Simulation summary

According to RPA@r²SCAN, HInSe2 [R3m] has a heat of formation of -0.32 eV per atom.
According to r²SCAN+D3(BJ), AsP3Te6 [Cm] (remark: doubtful: the gap is so narrow that the bands may be inverted) has a direction-averaged hole mass m_h (harmonic mean) of 0.146 m0.
At the HSE06 level, aluminum selenide (Al2Se5) [I4/m] (-0.5% (001) biaxial strain) shows a computed E_gap of 2.39 eV.
At the WC level, Ti2SnO6 [P-31m] shows a computed E_gap of 1.70 eV.
At the PBEsol level, NbScSrBaO6 [Cm] (-0.5% (001) biaxial strain) shows a mean atomic volume of 13.3 Å³ per atom.
According to HSE06, GeB2ZrS3O3 [P1] (remark: without LO-TO splitting) has a highest optical phonon frequency at Γ of 1333 1/cm.
According to vdW-DF2, GaAlTe2Se [Cmc21] has a mean atomic volume of 30.7 Å³ per atom.
At the AM05 level, Ag3CuAl2 intermetallic [P3m1] shows a D(E) averaged from about 0.2 eV below to about 0.2 eV above E_F of 0.270 states/eV per atom.
According to M05, PbSiO4 [P2/c] has a computed lowest direct band-gap energy E_dir of 3.545 eV.
At the LDA level, CuIn2 intermetallic [P4/nmm] (remark: doubtful: it includes the strain energy of another functional's geometry) shows a heat of formation of 0.06 eV per atom.
At the r2SCAN level, platinum lead bismuth oxide (PtPbBiO6) [P312] (biaxially strained by +2.4% in the (0001) plane, cell otherwise fixed) (remark: without LO-TO splitting) shows a highest optical phonon frequency at Γ of 546 1/cm.
According to r2SCAN, Si3CGe2 [I-4m2] (remark: without LO-TO splitting) has a highest optical phonon frequency at Γ of 588 1/cm.
According to r2SCAN, HfAu intermetallic [P4/nmm] has a mean atomic volume of 19.2 Å³ per atom.
According to r2SCAN, cesium silver fluoride (CsAgF6) [R-3m] (1.5 GPa) has a mean atomic volume of 16.9 Å³ per atom.
According to r2SCAN, PtAg intermetallic [P6_3/mmc] has a bulk resistivity × MFP, basal plane of 7.339 10⁻¹⁶ Ω m² and a ρλ along the c-axis of 15.26 10⁻¹⁶ Ω m².
According to HSE06, scandium gallium aluminum nitride (ScGaAlN3) [Imm2] has a computed lowest direct band-gap energy E_dir of 3.368 eV.
According to r2SCAN, AlTlBi2 intermetallic [I-42d] has a lowest Γ-point phonon frequency excluding acoustic modes (imaginary reported as negative) of 16.56 1/cm.
At the RS-DDH level, Mg2BaP2O8 [P-3] shows a computed E_gap of 8.86 eV.
According to PBEsol+D3, ordered CsNa1.5Li0.5Sb0.5As0.5 [Pm] has an electron effective mass of 0.11 m0.
At the PBEsol level, WVC [P-3m1] shows an incompressibility of 277 GPa.
According to r2SCAN, CsAlS2 [C2/c] (+1.6% uniaxial strain along [010]) has a lowest Γ-point phonon frequency excluding acoustic modes (imaginary reported as negative) of 38.47 1/cm, a relative permittivity ε_r (electronic contribution, averaged over directions) of 3.233 and an orientationally averaged refractive index in the long-wavelength limit of 1.798.
According to r2SCAN, ordered In0.4Ga0.6P0.8Sb0.2 [R3m] has a mean atomic volume of 24.1 Å³ per atom.
At the BEEF-vdW level, Eu2Pd3 intermetallic [Immm] shows a mean atomic volume of 23.3 Å³ per atom.
At the BLYP level, CaHfIrAl intermetallic [F-43m] (remark: doubtful: it includes the strain energy of another functional's geometry) shows a heat of formation of -0.53 eV per atom.